We ran r2SCAN+rVV10 on tetragonal ordered Cd0.5Zn0.5Cl2 (I-4) and found that its density is 3.38 g/cm³, its energy above competing phases is 59 meV/atom and its cohesive energy is 2.74 eV/atom.
When trigonal Si4As2O11 (P3m1) is calculated with r2SCAN+rVV10, the density is 2.72 g/cm³, the energy above competing phases is 67 meV/atom and the cohesive energy is 5.81 eV/atom.
When trigonal Au3RbS2 (P-3m1) is calculated with r2SCAN+rVV10, the density is 7.77 g/cm³, the energy above competing phases is -2 meV/atom and the cohesive energy is 3.54 eV/atom.
When cubic FeAgTl2F6 (Fm-3m) is calculated with DFT (r2SCAN), the density is 7.05 g/cm³, the energy above competing phases is -34 meV/atom and the cohesive energy is 3.80 eV/atom.
We ran r2SCAN+rVV10 on monoclinic AgLiS (C2/m) and found that its density is 4.70 g/cm³, its energy above competing phases is 33 meV/atom and its cohesive energy is 3.40 eV/atom.
We ran r2SCAN+D4 on triclinic Ge2HS4Br (P1) and found that its density is 3.09 g/cm³ and its energy above competing phases is 7 meV/atom.
We ran r2SCAN+rVV10 on monoclinic Cr3PbO6 (C2/m) and found that its density is 5.96 g/cm³, its energy above competing phases is 67 meV/atom, its cohesive energy is 5.27 eV/atom and its states at Fermi level is 0.12 per eV per atom.
When tetragonal NiMgSi (P4122) (no spin) is calculated with DFT (r2SCAN), the density is 4.58 g/cm³, the cohesive energy is 4.08 eV/atom and the states at Fermi level is 0.17 per eV per atom.
When monoclinic CoGd2Ge2 (C2/m) is calculated with DFT (r2SCAN), the density is 8.44 g/cm³, the energy above competing phases is 1 meV/atom, the cohesive energy is 4.84 eV/atom and the states at Fermi level is 0.42 per eV per atom.
When orthorhombic MgPH2Br (Pmm2) is calculated with DFT (r2SCAN), the density is 2.09 g/cm³, the energy above competing phases is 26 meV/atom and the cohesive energy is 2.87 eV/atom.
We ran r2SCAN+U on V7O12 (P-1) and found that its density is 4.59 g/cm³.
We ran DFT (r2SCAN) on orthorhombic BaI2 (Pnma) and found that its density is 5.01 g/cm³, its energy above competing phases is -296 meV/atom and its cohesive energy is 3.61 eV/atom. Measurements on it find a density of 5.15 g/cm³ (orthorhombic, 298 K) and a cohesive energy of 3.55 eV per atom (heats of formation).
We ran DFT (r2SCAN) on ThAsN (P4/nmm) (no spin) and found that its density is 8.39 g/cm³, its cohesive energy is 6.04 eV/atom and its states at Fermi level is 0.227 per eV per atom.
When LaPt2Si (I41/amd) is calculated with DFT (r2SCAN), the density is 11.58 g/cm³, the energy above competing phases is -30 meV/atom, the cohesive energy is 6.22 eV/atom and the states at Fermi level is 0.53 per eV per atom.
We ran r2SCAN+rVV10 on trigonal BeTiBC (P-3m1) and found that its density is 4.00 g/cm³, its energy above competing phases is 50 meV/atom, its cohesive energy is 6.44 eV/atom and its states at Fermi level is 0.24 per eV per atom.
We ran DFT (r2SCAN) on monoclinic PaO2Cl (P21/c) and found that its density is 6.69 g/cm³, its energy above competing phases is 38 meV/atom and its cohesive energy is 6.64 eV/atom.
We ran DFT (r2SCAN) on monoclinic Cr3InZn2O8 (C2) and found that its density is 5.79 g/cm³, its energy above competing phases is 35 meV/atom and its cohesive energy is 4.87 eV/atom.
We ran r2SCAN+rVV10 on trigonal NbSi2N4 (P-3m1) and found that its density is 4.61 g/cm³, its cohesive energy is 6.26 eV/atom and its states at Fermi level is 0.149 per eV per atom.
We ran DFT-PBE on NaSiH3 (Pnma) and found that its density is 1.42 g/cm³, its energy above competing phases is 30 meV/atom and its cohesive energy is 2.54 eV/atom.
We ran DFT (r2SCAN) on cubic Ni4FeZr (F-43m) and found that its density is 8.42 g/cm³, its cohesive energy is 5.09 eV/atom and its states at Fermi level is 0.472 per eV per atom.
When trigonal PtLi2I6 (P-31m) is calculated with r2SCAN+rVV10, the density is 5.83 g/cm³, the energy above competing phases is 144 meV/atom and the cohesive energy is 2.59 eV/atom.
When matlockite-type calcium fluorochloride is calculated with DFT (r2SCAN), the density is 3.06 g/cm³, the energy above competing phases is -28 meV/atom and the cohesive energy is 4.94 eV/atom.
When tetragonal ordered Cs0.6Rb0.4Br0.4Cl0.6 (I4/mmm) is calculated with r2SCAN+rVV10, the density is 4.07 g/cm³, the energy above competing phases is 14 meV/atom and the cohesive energy is 3.28 eV/atom.
We ran DFT (r2SCAN) on orthorhombic Sn2Co6Mn3Sb (Immm) and found that its density is 9.21 g/cm³, its energy above competing phases is -2 meV/atom, its cohesive energy is 4.08 eV/atom and its states at Fermi level is 0.28 per eV per atom.
We ran optB86b-vdW on Na4PdSe2S (C2/m) and found that its density is 3.67 g/cm³.
When tetragonal CrMnSbO6 (P42nm) is calculated with DFT (r2SCAN), the density is 5.86 g/cm³, the energy above competing phases is 6 meV/atom and the cohesive energy is 4.89 eV/atom.
When hexagonal Rh5B4 (P63/mmc) is calculated with DFT-PBE, the density is 9.42 g/cm³, the energy above competing phases is -18 meV/atom, the cohesive energy is 6.33 eV/atom and the states at Fermi level is 0.45 per eV per atom. When it is measured, the density is 9.6 g/cm³ (hexagonal, theoretical density).
We ran r2SCAN+U on Ag3Ni2F7 (C2/m) and found that its density is 6.08 g/cm³ and its energy above competing phases is 58 meV/atom.
When InCr3S6 (R3) is calculated with DFT (r2SCAN), the density is 4.20 g/cm³, the energy above competing phases is 39 meV/atom and the cohesive energy is 3.99 eV/atom.
We ran r2SCAN+rVV10 on orthorhombic CoNaS2 (Pna21) and found that its density is 3.05 g/cm³, its cohesive energy is 3.75 eV/atom and its states at Fermi level is 0.396 per eV per atom.
We ran r2SCAN+rVV10 on ThSeS (P-62m) and found that its density is 8.08 g/cm³, its energy above competing phases is 17 meV/atom and its cohesive energy is 6.28 eV/atom.
We ran DFT-PBE on KF·2H2O (Pmc21) and found that its density is 1.61 g/cm³, its energy above competing phases is 1 meV/atom and its cohesive energy is 3.63 eV/atom. When KF·2H2O (Pmc21) is measured, the density is 1.671 g/cm³ (orthorhombic).